DFT results

Q: What does SCAN give for the Mg(Na) defect in sodium hydride in Fm-3m (site fraction 1/16) (remark: doubtful: it includes the strain energy of another functional's geometry)?
A: The substitution energy is 1.77 eV.

Task: estimate the revTPSS result for the C(N) defect in ordered Ga0.25Al0.75N in P-43m (site fraction 1/16) (remark: doubtful: it includes the strain energy of another functional's geometry).
Answer: substitution energy 4.43 eV

Task: estimate the RPBE result for the Cd(In) defect (next to 3 As and 1 P) in ordered InP0.5As0.5 in R3m (+3% biaxial strain in the (0001) plane (cubic {111}), 1 in 14 substituted) (remark: doubtful: it includes the strain energy of another functional's geometry).
Answer: substitution energy 0.87 eV

Q: What does PET-OMat-S (machine-learned potential) give for the Pb(Na) defect (site 2 of 3) in Na2TaO3 in C2/m (site fraction 1/12)?
A: The substitution energy is 4.12 eV.